Computed values

The initial uptake of bis(ethylcyclopentadienyl)ruthenium after the inhibitor butanethiol (100 Pa; a full layer wherever it stays) on wurtzite CoO(0001) with 5.7 bridging OH per nm² (a model of cobalt's native oxide) versus methylated amorphous SiO2 (a model of SiOCH), with 2.8 Si-CH3 and 1.4 OH per nm² (precursor at 10 Pa) was studied in transition-state theory on HSE06-D3(BJ)//r2SCAN+rVV10 (no better than guessing on published processes) (remark: r2SCAN+rVV10 missed its lab check on sticking probabilities; first steps on ideal surfaces, not a film's selectivity; one patch of a glass that a learned potential made; the limits are for a further step that takes 1 s or no time; the slab may have a lower form; this approach missed its lab check on selectivity; uptake on SiOCH may be too high; uptake on oxidised Co may be too low), where its lower limit of the base-10 logarithm of the rate of uptake on oxidised Co relative to that on SiOCH at 150 °C equals -60.5 and its upper limit of log10 of the uptake rate on oxidised Co over that on SiOCH at 150 °C equals -57.2.